Computed values

r2SCAN meta-GGA predicts that a Zn atom (bonded to 4 O; 3.73 Å from the defect) at an O vacancy (charge 0; the missing O was bonded to 2 Ga and 1 Zn; nearest metals In at 2.1 Å, Zn at 2.1 Å, Ga at 2.2 Å, Ga at 2.9 Å and In at 3.2 Å) in am-InGaZnO4 (remark: such values missed their lab check; a learned potential made the glass; the sign means little, as η is near 1) has a quadrupole coupling C_Q of ⁶⁷Zn of -24.9 MHz and a field-gradient asymmetry η of 0.94.

HSE06 on r2SCAN geometries gives a Zn atom (bonded to 4 O; 3.43 Å from the defect) at an O vacancy (charge 0; the missing O was bonded to 1 Ga and 2 Zn; nearest metals Ga at 1.5 Å, Zn at 1.7 Å, Zn at 1.7 Å, Zn at 3.4 Å and Zn at 3.4 Å) in amorphous 1:1:4 indium-gallium-zinc oxide (remark: such values missed their lab check; a learned potential made the glass) a quadrupole coupling C_Q of ⁶⁷Zn of 23.5 MHz.

r2SCAN meta-GGA predicts that a Zn atom (bonded to 4 O; 3.60 Å from the defect) at interstitial H (charge -1; as a hydroxyl; nearest metals Zn at 2.3 Å, Zn at 2.4 Å, Ga at 2.5 Å, In at 2.7 Å and In at 3.0 Å) in amorphous In-Ga-Zn oxide (In:Ga:Zn = 1:2:1) (remark: such values missed their lab check; a learned potential made the glass; metals trap two of the electrons, and in HSE06 such forms are almost never as stable as charge +1) has a quadrupole coupling C_Q of ⁶⁷Zn of 22.5 MHz and a field-gradient asymmetry η of 0.70.

LAK on r2SCAN geometries predicts that a Zn atom (bonded to 3 O and 1 H; to 4 O without the defect; 1.76 Å from the defect) at an O vacancy holding one H (charge +1; as H on metal; the missing O was bonded to 1 In and 3 Zn; nearest metals Zn at 1.6 Å, Zn at 2.3 Å, In at 2.3 Å, Zn at 2.9 Å and Zn at 3.6 Å) in amorphous oxide of In and Zn in the atomic ratio 1:2 (remark: such values missed their lab check; a learned potential made the glass; includes a lasting rearrangement of the glass) has a quadrupole coupling C_Q of ⁶⁷Zn of 13.4 MHz.